## orthorhombic Ge4Se3Te [Cmmm]
r2SCAN results
formation energy: -0.09 eV/atom

## tetragonal YScZn2 [P4/mmm]
PET-MAD-S 1.6 (machine-learned potential) results
formation energy: -0.42 eV/atom

## tetragonal SrYRu2Si2 [P4mm]
PET-OMat-S (machine-learned potential) results
formation energy: -0.67 eV/atom

## Ti2Ru [P-3m1]
HSE06 results
remark: doubtful: it includes the strain energy of another functional's geometry
formation energy: -0.64 eV/atom

## β-cristobalite silicon(IV) oxide [I-42d]
TM results
formation energy: -2.84 eV/atom
experiment: SiO2 (alpha quartz, P3121): formation enthalpy = -910.94 kJ/mol, or -3.1471 eV/atom

## orthorhombic CdZn4SeTe4 [Imm2]
HSE06 results
remark: doubtful: it includes the strain energy of another functional's geometry
formation energy: -0.64 eV/atom

## orthorhombic LaYPt2 [Amm2]
HSE06 results
formation energy: -1.33 eV/atom

## ZrPdNiGe [F-43m]
mBEEF results
formation energy: -0.62 eV/atom